Simulation summary

orthorhombic Pca2_1 HfO2:Mg (3.12% of cation sites) with compensating vacancies on 1.56% and additional uncompensated vacancies on 1.56% of the O sites, zero stress, single Hf31MgO62 SQS, homogeneous polarization switching via the tetragonal phase | HSE06 on r²SCAN+rVV10 geometries | calculated energy band gap (at the transition state): 2.8 eV
antipolar orthorhombic (Pbca) ZrO2 with Mg on 6.25% of the cation sites and Nb on 12.5% of the cation sites, stress-free, one quasi-random Zr26Nb4Mg2O64 cell | HSE06 on r²SCAN+rVV10 geometries (remark: not checked against measurements) | calculated energy band gap (counting any defect levels): 4.2 eV
ZnO, layered hexagonal, buckling suppressed by constraint, Ge dopant on 2.08% and compensating V_cation on 2.08% of cation sites, σ = 0, single SQS configuration, Zn46GeO48 | r²SCAN (remark: the same calculation in HSE06 missed its lab check) | calculated energy band gap (counting any defect levels): 1.2 eV
noncentrosymmetric orthorhombic Pca2₁ polymorph of Hf0.5Zr0.5O2, epitaxial constraint: polar phase (101), biaxial strain -1%, orientation of lowest energy for this phase, 1 SQS, Hf16Zr16O64 | r²SCAN+rVV10 (remark: not checked against measurements) | calculated energy band gap: 4.6 eV
wz-GaN:Zn,Zr with 16.7% Zn and 16.7% Zr as percentages of all cation sites, -2% biaxially strained (0001) film, disorder represented by a single Ga32Zn8Zr8N48 SQS, concerted polarization flip through the flat-layered hexagonal structure | HSE06 on r²SCAN+rVV10 geometries | calculated energy band gap (at the transition state): 2.6 eV
antipolar Pbca phase of HfO2 with La and P substituted on 6.25% and 6.25% of the cation sites, respectively, σ = 0, single SQS configuration, Hf28La2P2O64 | HSE06 on r²SCAN+rVV10 geometries (remark: not checked against measurements) | calculated energy band gap (counting any defect levels): 5.5 eV
layered hexagonal Al0.75Sc0.25N kept flat, O substituting on 6.25% of the anion sites, with vacancies on 2.08% of the cation sites compensating, ε_xx = ε_yy = +3% referred to the wurtzite phase's (0001) plane, one SQS realization, Al35Sc12N45O3 | HSE06 on r²SCAN+rVV10 geometries (remark: this method missed its lab check) | calculated energy band gap (counting any defect levels): 3.2 eV
polar o-HfO2 co-doped with cation-site Y (6.25%) and anion-site H (3.12%), σ = 0, Hf30Y2O62H2 SQS (one configuration), homogeneous P reversal through Pbcm, O anions traversing the metal planes | HSE06 on r²SCAN+rVV10 geometries | calculated energy band gap (at the transition state): 5.9 eV
wurtzite Al0.67Sc0.33N co-doped with 4.17% C and 4.17% O on the anion sublattice, zero external stress, single Al32Sc16C2N44O2 SQS cell, concerted ferroelectric switching via layered hexagonal geometry | HSE06 on r²SCAN+rVV10 geometries | calculated energy band gap (at the transition state): 2.4 eV
HfO2:Al (Pca2₁, 12.5% cation-site substitution, 3.12% of O sites vacant for charge balance), (111) film with ε_xx = ε_yy = -2% in the film plane, one Hf28Al4O62 SQS supercell, all polar units switched together via the tetragonal phase | HSE06 on r²SCAN+rVV10 geometries (remark: a more distorted form of the stress-free polar phase is lower; the tetragonal structure is distorted) | calculated energy band gap (at the transition state): 5.7 eV
barium-doped o-HfO2 (Pbcn), dopant content 6.25% of cation sites, compensating oxygen-vacancy content 3.12% of oxygen sites, epitaxial constraint: polar phase (111), biaxial strain +2%, orientation of lowest energy for this phase, 1 SQS, Hf30Ba2O62 | r²SCAN+rVV10 (remark: not checked against measurements) | calculated energy band gap (counting any defect levels): 4.8 eV
polar orthorhombic (Pca21) Hf0.5Zr0.5O2 with Ti on 12.5% of the cation sites, clamped to the polar phase's (001) plane at 0% biaxial strain, in its own lowest orientation, one quasi-random Hf14Zr14Ti4O64 cell | GGA-PBEsol (remark: not checked against measurements) | calculated energy band gap (counting any defect levels): 3.0 eV
perovskite BaTiO3:(Bi,K) with 1 Bi and 1 K on the Ba sublattice, 8 formula units, stress-free P4mm cell, most stable atomic arrangement found | DFT-LDA (remark: not checked against measurements; functionals give different space groups) | calculated energy band gap: 1.8 eV
tetragonal (P42/nmc) Hf0.5Zr0.5O2 with Ca on 3.12% of the cation sites and Ta on 6.25% of the cation sites, stress-free, one quasi-random Zr15Hf14Ta2CaO64 cell | HSE06 on r²SCAN+rVV10 geometries (remark: not checked against measurements; the tetragonal cell is distorted, and is tetragonal only on average) | calculated energy band gap (counting any defect levels): 5.3 eV
La-doped monoclinic Hf0.5Zr0.5O2 (P21/c) with 6.25% of cation sites doped, charge-compensating O vacancies on 1.56% of O sites and uncompensated O vacancies on a further 3.12%, σ = 0, single SQS configuration, Hf15Zr15La2O61 | HSE06 on r²SCAN+rVV10 geometries (remark: not checked against measurements) | calculated energy band gap (counting any defect levels): 1.2 eV
wz-AlN:Ca,Sn with 25% Ca and 25% Sn as percentages of all cation sites, zero external stress, single Al24Ca12Sn12N48 SQS cell, concerted ferroelectric switching via layered hexagonal geometry | HSE06 on r²SCAN+rVV10 geometries | calculated energy band gap (at the transition state): 1.5 eV
C-doped monoclinic ZrO2 (P21/c) with C on 1.56% of anion sites and charge-compensating vacancies on 1.56% of O sites, variable-cell relaxation to zero stress, Zr32CO62 supercell | HSE06 on r²SCAN+rVV10 geometries (remark: not checked against measurements) | calculated energy band gap (counting any defect levels): 3.5 eV